DFT results

| formula | space group | system | method | ΔE vs. the undeformed cell [meV/atom] | average in-plane stress (σ_xx + σ_yy)/2 (tensile > 0) [GPa] |
|---|---|---|---|---|---|
| zincblende SiGe | - | (111) biaxial strain, ε_∥ = +3.6%, ε_⊥ = 0 | WC | 32.80 | 6.301 |
| Pb2CdSn2S5 | R-3m | +0.75% biaxial strain in the (0001) plane | WC | 0.815 | 0.703 |